B-containing symmetric tilt CSL boundary Σ13 (320)[001] in fcc-Cu, 1.45 solute atoms per nm² / RPBE (remark: the same calculation in r2SCAN missed its lab check) / segregation energy from its most stable site in bulk Cu (negative if bound) (most stable site) -1.25 eV